PET-OMat-S (machine-learned potential) predicts that orthorhombic NiCo₈Nb₂Ta (space group Pmm2) has a bulk modulus of 208 GPa.

GFN1-xTB (tight binding) predicts that monoclinic ordered Sn₀.₁₂₅Ge₀.₂₅Si₀.₆₂₅ (space group Pm) has a bulk modulus of 78 GPa.